Calculated properties

We ran G0W0 with the Bethe-Salpeter equation (from r2SCAN) on trigonal ZrGe₂O₆ (P3̄1m) (remark: estimated for the indirect exciton, with the direct one at 5.38 eV) and found that its computed G0W0+BSE optical gap is 5.16 eV.

When orthorhombic BaIn₄Te₇ (Pmn2₁) is calculated with G0W0 with the Wannier-Mott model (from r2SCAN) (remark: with the binding by the Wannier-Mott model), the computed G0W0+BSE optical gap is 2.21 eV and the lowest G₀W₀-BSE excitation energy at Q = 0 is 2.21 eV.

We ran G0W0 with the Bethe-Salpeter equation (from r2SCAN) on double perovskite LiLa₂SbO₆ (remark: estimated for the indirect exciton, with the direct one at 6.72 eV) and found that its computed G0W0+BSE optical gap is 6.46 eV.

When Sn2O3 (P21/c) is calculated with G0W0 with the Wannier-Mott model (from r2SCAN) (remark: with the binding by the Wannier-Mott model), the computed G0W0+BSE optical gap is 3.09 eV and the lowest G₀W₀-BSE excitation energy at Q = 0 is 3.11 eV.

We ran G0W0 with the Bethe-Salpeter equation (from r2SCAN) on cubic Na₂O (Fm3̄m) and found that its computed G0W0+BSE optical gap is 4.02 eV, its lowest G₀W₀-BSE excitation energy at Q = 0 is 4.02 eV and its S1 exciton binding energy on the G₀W₀ band structure is 0.59 eV.

When rhombohedral BiAlO₃ is calculated with G0W0 with the Wannier-Mott model (from r2SCAN) (remark: with the binding by the Wannier-Mott model), the computed G0W0+BSE optical gap is 4.23 eV and the lowest G₀W₀-BSE excitation energy at Q = 0 is 4.29 eV.

We ran G0W0 with the Bethe-Salpeter equation (from r2SCAN) on CaAl2O4 (C2221) and found that its computed G0W0+BSE optical gap is 6.07 eV, its lowest G₀W₀-BSE excitation energy at Q = 0 is 6.09 eV and its computed exciton binding energy included in the optical gap is 0.74 eV.

When triclinic C₁₁H₁₅BF₂ (P1̄) is calculated with G0W0 with the Bethe-Salpeter equation (from r2SCAN) (remark: estimated for the indirect exciton, with the direct one at 4.44 eV), the computed G0W0+BSE optical gap is 4.31 eV.